First-principles data

compound; symmetry; case; theory; remark; result
layered hexagonal MgMoN2; -; (11-20) facet, 4.3 Å slab; MS1; -; ionization potential (IP) 3.79 eV
trigonal Bi4Sb2SeTe8; P3m1, #156; point defect Sb_i^0, 45-site supercell; rVV10; -; theoretical energy separation between the highest filled and lowest empty states 0.000 eV
trigonal AuCu5Sn3Bi3; P3m1, #156; point defect Au_i^0, 36 atoms per supercell, pure elements as reference; vdW-DF-C09; doubtful: it includes the strain energy of another functional's geometry; E_form -0.10 eV
tetragonal double perovskite Cs2AgAuCl6; -; -; DFT-PBEsol; -; compression modulus 19 GPa
Ti3Ir; Immm; neutral Ir vacancy, 36-atom cell; DFT-PBEsol; -; mean density of states in a window of roughly ±0.4 eV centred on EF 1.064 states/eV per atom
MgScAu2; -; slab cut parallel to the (110) plane, thickness ~9 Å, Zn replacing the outermost Au atoms; DFT-PBEsol; -; work function 3.86 eV
monoclinic Cd4Zn4SSe7; Pm, #6; point defect Hg_Cd (site 4 of 4), 1 in every 8 substituted; DFT (LDA); doubtful: it includes the strain energy of another functional's geometry; energy of substitution 0.70 eV
AgGa7; Fm-3m; neutral Ga interstitial, 32-atom cell; optPBE-vdW; -; mean density of states in a window of roughly ±0.4 eV centred on EF 0.390 states/eV per atom
tetragonal Cu6MnO8; I4/mmm, #139; point defect Al_Cu, 1 in every 12 substituted; DFT-r2SCAN; doubtful: the cells may be in different spin or electronic states, so their differences needn't come from the stated change; "near-EF spin polarization 21.86 %; total spin magnetic moment of the cell 13.91 μ_B"
ZrIr2Cu; P4/mmm; -; DFT-PBEsol; -; "second-order elastic constant C33 343.7 GPa; second-order elastic constant C44 124.9 GPa; ν_VRH 0.303"
trigonal Pd2CuAl3; P-3m1, #164; (11-20) facet, 8.5 Å slab; DFT-r2SCAN; -; mean density of states in a window of roughly ±0.2 eV centred on EF 0.352 states/eV per atom
orthorhombic Y4Au3Zn; Pmm2, #25; point defect v_Zn^0, 32 atoms per supercell, pure elements as reference; DFT-PBEsol; -; E_form 1.13 eV
orthorhombic K2PdTe2; Immm, #71; -; PET-OMat-S (machine-learned potential); -; compression modulus 23 GPa
tetragonal Cd4SnSe5; I4/mmm, #139; -; DFT-r2SCAN; -; volume per atom 23.8 Å^3/atom
tetragonal Rh4Fe; I4/mmm, #139; -; DFT-PBEsol; -; "unit-cell parameter a 2.661 Å; cell length c 18.46 Å; ρ_calc 11.88 g/cm^3; ⟨dNN⟩ 2.608 Å; mean bond length at the Fe site for 12-fold coordination 2.603 Å"
rhombohedral Cd4Zn3Se2Te5; R3m, #160; point defect v_Cd^0 (next to 1 Se and 3 Te), 42-site supercell; DFT-r2SCAN; doubtful; theoretical largest eigenvalue gap in the neighborhood of the Fermi level 0.873 eV